Simulation summary

- Zn3B7O13Cl (R3c): r2SCAN meta-GGA elastic stiffness C11 298 GPa, elastic stiffness C12 97.3 GPa, elastic stiffness C13 82.0 GPa, elastic stiffness C33 252 GPa, elastic stiffness C44 94.3 GPa, elastic stiffness C14 -10.9 GPa
- palladium tin phosphide (PdSnP) (No. 14): r2SCAN meta-GGA average Bader charge of Pd -0.40 e, average Bader charge of Sn 0.75 e, average Bader charge of P -0.35 e
- Zr$_{4}$Hf$_{2}$C$_{3}$S$_{3}$ (No. 15): r2SCAN meta-GGA density of electronic states at ε$_{F}$ 0.16 per eV per atom
- Sr2AlSbS5 (Cmc21): r2SCAN meta-GGA n-type DOS effective mass 2.1 m₀, effective conduction band density of states (300 K) 7.6e+19 cm^-3, gap to the next-higher conduction band 0.00 eV, valence-band hole effective mass 0.94 m₀, hole density-of-states effective mass 2.4 m₀, N$_{v}$ at room temperature 9.3e+19 cm^-3
- InNb$_{4}$B$_{2}$P (No. 187): r2SCAN meta-GGA V$_{zz}$ at the In nucleus -20.9 ×10²¹ V/m², EFG asymmetry parameter η at the In site 0.00, magnitude of C$_{Q}$(In) 391 MHz, highest pure quadrupole resonance frequency of indium 65.1 MHz, V$_{zz}$ at the B nucleus 0.08 ×10²¹ V/m², EFG asymmetry parameter η at the B site 0.00
- Sr-Ag-Au compound SrAgAu$_{4}$ (No. 216): r2SCAN meta-GGA orbital-resolved DOS at E$_{F}$ for Sr 4d (eV⁻¹ per Sr atom) 0.37, orbital-resolved DOS at E$_{F}$ for Ag 4d (eV⁻¹ per Ag atom) 0.014, orbital-resolved DOS at E$_{F}$ for Au 5d (eV⁻¹ per Au atom) 0.091
- calcium vanadium fluoride (CaVF$_{4}$) (No. 15): r2SCAN+U formation energy -3.56 eV per atom
- Mg-Hf-Pt compound MgHfPt$_{2}$ (No. 63): r2SCAN meta-GGA average Bader charge of Mg 1.62 e, average Bader charge of Hf 1.90 e, average Bader charge of Pt -1.76 e
- rocksalt EuS: r2SCAN+rVV10 average Bader volume per Eu atom 19.6 Å3, average Bader volume per S atom 30.1 Å3
- Sn$_{2}$Cs$_{2}$SeS$_{2}$ (No. 12): r2SCAN+rVV10 shifted to the HSE06 gap long-wavelength index of refraction 2.83, ε$_{inf}$ 8.00, refractive index at 589 nm 3.11, long-wavelength refractive-index anisotropy 0.542, birefringence value (Δn) at λ = 589 nm 0.907, optical absorption edge at 1 μm⁻¹ (direct transitions only) 1.14 eV
- C12H14AgN3O3S (Pc, monoclinic): r2SCAN+rVV10 formation energy -0.22 eV per atom
- C$_{4}$H$_{20}$N$_{4}$O$_{6}$P$_{2}$Zn (No. 14): HSE06 hybrid DFT calculated minimum direct band gap 6.16 eV, calculated E$_{g}$^SOC 5.79 eV
- copper zinc selenide (CuZnSe$_{2}$) (No. 31): r2SCAN meta-GGA unscreened free-carrier plasma energy ħω_p 3.21 eV, smallest eigenvalue of the unscreened plasma frequency tensor 2.77 eV, lowest bulk plasmon energy 2.03 eV, energy width of the transparent range above the plasmon 0.00 eV, plasmonic quality factor −ε$_{1}$/ε$_{2}$ at 633 nm 0.24, solar absorptivity of the opaque material 59 %
- Rb2NaPu3O12 (R-3m): r2SCAN meta-GGA N$_{v}$ at room temperature 5.5e+20 cm^-3, VB1–VB2 splitting in the spin channel of the VBM 0.13 eV, magnitude of the VBM offset between spin channels 0.09 eV
- Ce-Ru-Pt compound Ce$_{4}$RuPt$_{3}$ (No. 25): r2SCAN meta-GGA distance between the nearest cerium and ruthenium atoms 2.25 Å, distance between the nearest cerium and platinum atoms 2.83 Å, distance between nearest platinum atoms 2.90 Å
- potassium manganese chromium telluride (KMn$_{2}$Cr$_{3}$Te$_{8}$) (No. 12): r2SCAN+rVV10 n(K 3p) per atom summed over filled states 6.0, DOS-weighted average of E − E$_{F}$ over occupied K 3p states -14.76 eV, n(Mn 3d) per atom summed over filled states 5.4, DOS-weighted average of E − E$_{F}$ over occupied Mn 3d states -3.39 eV, n(Cr 3d) per atom summed over filled states 4.9, DOS-weighted average of E − E$_{F}$ over occupied Cr 3d states -2.12 eV